Q: What does DFT (r2SCAN) give for a substitutional chlorine impurity (Cl_O) in an amorphous oxide of Ga and Zn in the atomic ratio 1:1 (at an O site with original bond lengths of 1.85 and 1.89 Å (Ga–O) and 1.97 Å (Zn–O)) (remark: a learned potential made the glass; not checked against measurements; one site in one model; one of its charges may have a lower form; includes a lasting rearrangement of the glass)?
A: The (+1/-1) transition level below the conduction band is -0.52 eV.